{"formula": "trigonal Al2GeMgO6", "sg": "P-3m1", "xc": "HSE06+D3(BJ)", "calculated minimum vertical band gap [eV]": 1.626, "median optical transition energy [eV]": 12.82}
{"formula": "monoclinic AgF6S16Sb", "sg": "C2/c", "case": "pressurized to 1.5 GPa", "xc": "r2SCAN+D3(BJ)", "calculated minimum vertical band gap [eV]": 2.691}